compound	space group	system	method	remark	result
sapphire (aluminum(III) oxide)	-	C_Al-Y_Al associate, minimum-energy configuration at every charge state	DFT-r2SCAN	not checked against measurements	relaxation volume (charge -1, Fermi level at the valence band top) 15.4 Å³; relaxation volume (charge -1, Fermi level at the conduction band bottom) 7.5 Å³; slope of the formation energy with tensile biaxial strain in the (001) plane (charge -1, Fermi level at the valence band top) -389 meV/%; slope of the formation energy with tensile strain under uniaxial stress along [100] (charge -1, Fermi level at the valence band top, minimum over orientations) -185 meV/%; slope of the formation energy with tensile strain under uniaxial stress along [100] (charge -1, Fermi level at the valence band top, maximum over orientations) -79 meV/%
monoclinic hafnium(IV) oxide	-	In_Hf-Ta_Hf associate, minimum-energy configuration at every charge state	DFT-r2SCAN	not checked against measurements	relaxation volume (charge 0) -0.6 Å³; slope of the formation energy with tensile biaxial strain in the (001) plane (charge 0) 25 meV/%; slope of the formation energy with tensile strain under uniaxial stress along [100] (charge 0) 5 meV/%
GaAs (gallium monoarsenide)	-	S_As-Sn_Ga associate, minimum-energy configuration at every charge state	DFT-HSE06	the pair may not be bound	relaxation volume (charge +2, Fermi level at the valence band top) 11.7 Å³; relaxation volume (charge +2, Fermi level at the conduction band bottom) 49.2 Å³; slope of the formation energy with tensile biaxial strain in the (001) plane (charge +2, Fermi level at the valence band top) -60 meV/%; slope of the formation energy with tensile strain under uniaxial stress along [110] (charge +2, Fermi level at the valence band top, minimum over orientations) -31 meV/%; slope of the formation energy with tensile strain under uniaxial stress along [110] (charge +2, Fermi level at the valence band top, maximum over orientations) -28 meV/%
beta-Ga2O3	C2/m	N on O's site next to Zn on Ga's site, in its lowest form at each charge	DFT-HSE06	not checked against measurements	relaxation volume (charge 0) 5.9 Å³; slope of the formation energy with tensile biaxial strain in the (001) plane (charge 0) -218 meV/%; slope of the formation energy with tensile strain under uniaxial stress along [100] (charge 0) -113 meV/%
monoclinic zirconium(IV) oxide	-	Ge_Zr-N_O associate, minimum-energy configuration at every charge state	DFT-HSE06	not checked against measurements	relaxation volume (charge +3, Fermi level at the valence band top) 2.5 Å³; relaxation volume (charge +3, Fermi level at the conduction band bottom) 0.8 Å³; slope of the formation energy with tensile biaxial strain in the (001) plane (charge +3, Fermi level at the valence band top) -43 meV/%; slope of the formation energy with tensile strain under uniaxial stress along [100] (charge +3, Fermi level at the valence band top) -12 meV/%
α-quartz SiO2	P3221	Al on Si's site next to C on Si's site, in its lowest form at each charge	DFT-HSE06	not checked against measurements	relaxation volume (charge 0) 0.1 Å³
ordered Hf0.5Zr0.5O2	Pc, monoclinic	Mg_Hf-W_Hf associate, ordered alloy, lowest-energy configuration for each charge state	DFT-r2SCAN	not checked against measurements	relaxation volume (charge -2, Fermi level at the valence band top) -0.2 Å³; relaxation volume (charge -2, Fermi level at the conduction band bottom) -4.4 Å³
cubic yttrium sesquioxide	-	P_i, in the energetically most favorable arrangement on its migration route	DFT-r2SCAN	a rival form or path lies close; not checked against measurements	relaxation volume (charge -1, Fermi level at the valence band top) 17.0 Å³; relaxation volume (charge -1, Fermi level at the conduction band bottom) 12.6 Å³